Simulation summary

Ca₃Mn₃SnGe₂ (calcium manganese tin germanide) (P4/nmm) by DFT (PBE) => V/N 22.2 Å³ per atom
Cr₂TcO₆ (chromium technetium oxide) (P4₂/mnm) by r²SCAN+U => mass per unit volume 5.43 g/cm3, formation energy with respect to competing phases -29 meV atom⁻¹, N(E_F) 0.16 per eV per atom
RbBeP (rubidium beryllium phosphide) (Cmcm) by r²SCAN+rVV10 => mass per unit volume 2.47 g/cm3, formation energy with respect to competing phases 238 meV atom⁻¹, cohesion energy 3.11 eV per atom
aluminum oxybromide (AlOBr) (Pca2₁) by r²SCAN+D4 => heat of formation -2.40 eV per atom